crystal, space group, system, method, remark, result
MgCd3Zn2S6, P3m1, -, HSEsol, -, calculated VBM–CBM gap 2.42 eV
ordered ZrS0.5Se1.5, P-1, -, r²SCAN+rVV10, -, V/N 25.7 Å3/atom
PdCu4Bi, F-43m, lattice fixed to that of PdCu4Sb, GGA-PBEsol, -, lowest optical phonon frequency at Γ (imaginary shown as negative) 71.74 cm⁻¹
Mg6GeO8, Fm-3m, at a pressure of 12 GPa, GGA-PBEsol, -, lowest optical phonon frequency at Γ (imaginary shown as negative) 229.9 cm⁻¹; directionally averaged lattice thermal conductivity κ_L at 300 K 25.47 W/m·K; average κ_L at 300 K (isotopically pure) 26.66 W/m·K
CsMgTlF4, I4mm, -, GGA-PBEsol, -, lowest optical phonon frequency at Γ (imaginary shown as negative) 39.23 cm⁻¹; mean electronic dielectric constant ε_∞ 2.858; polarization-averaged long-wavelength refractive index 1.691; signed birefringence (n_ε − n_ω) -0.062
KAgF2, P63/mmc, -, G0W0+BSE, -, binding energy E_b of the lowest-energy direct exciton 1.755 eV; 589 nm refractive index with excitonic contributions included 1.562
MgMnNi4Au2N2, I4/mmm, -, GGA-PBEsol, not the ground state, V/N 11.5 Å3/atom
AgAu2TeSe3Br, Cm, -, HSE, doubtful: it relaxed to a cell whose proportions differ from the given one's by over 8%, calculated VBM–CBM gap 1.73 eV
Sr2CaZn3, P4/mmm, -, HSE, -, D(E) averaged from about 0.2 eV below to about 0.2 eV above E_F 0.603 states/eV per atom
VReSb4, Cm, -, PET-OMAD-S (machine-learned potential), -, formation energy from the elements 0.06 eV/atom
Hg2Zn3Se4Te, R3m, -0.5% biaxial strain in the (0001) plane, HSE, -, V/N 26.6 Å3/atom
SrCu2O3, Pmmn, -, r²SCAN, without LO-TO splitting, highest phonon wavenumber at q = 0 (without LO–TO splitting) 617 cm⁻¹
Ag3PS4, P-43m, (111) in-plane biaxial strain of +0.5%, HSE, -, cell length a 5.628 Å; theoretical density 4.497 g/cc; average nearest-neighbor distance ⟨d_NN⟩ 2.253 Å; shortest Ag–neighbor distance in the first coordination shell 2.577 Å; largest Ag–ligand distance in the first coordination shell 2.596 Å; perpendicular strain ε_⊥ along the (111) normal -0.564 %
Si3C, P3m1, at a pressure of 20 GPa, WC, -, D(E) averaged from about 0.2 eV below to about 0.2 eV above E_F 0.292 states/eV per atom; mean Fermi speed 9.253 10⁵ m/s
InGa6P7, Imm2, (001) in-plane biaxial strain of +2.4%, GFN1-xTB (tight binding), -, V/N 23.3 Å3/atom
ordered Ga0.75Al0.25P0.25As0.75, R3m, (11-20) in-plane biaxial strain of -2.4%, HSE, -, calculated VBM–CBM gap 1.67 eV